DFT results

W3SiN5 in P-62m
functional: r²SCAN
heat of formation: -0.49 eV per atom

Bi2CoAlO6 in R3
functional: r2SCAN+rVV10
heat of formation: -1.81 eV per atom

Cu3MgGe2O8 in P4_32_12
functional: r2SCAN+U
heat of formation: -1.60 eV per atom

Ti2RuSi in P31m
functional: r²SCAN
heat of formation: -0.81 eV per atom

LiBiO3 in R-3
functional: r²SCAN
heat of formation: -1.29 eV per atom

PbAu2O5 in P-1
functional: r2SCAN+rVV10
heat of formation: -0.37 eV per atom

PaHfW in P3m1
functional: r²SCAN
heat of formation: 0.22 eV per atom

Al2BN3 in C2
functional: r²SCAN
heat of formation: -1.49 eV per atom

BaGa2GeTe5 in P-1
functional: r²SCAN
heat of formation: -0.71 eV per atom

YAlB2O6 in P2_12_12_1
functional: r2SCAN+U
heat of formation: -3.25 eV per atom

Sr2NiGa5Si in P63/mmc
functional: r²SCAN
heat of formation: -0.34 eV per atom

NaBaAlO3 in C2/c
functional: r²SCAN
heat of formation: -2.79 eV per atom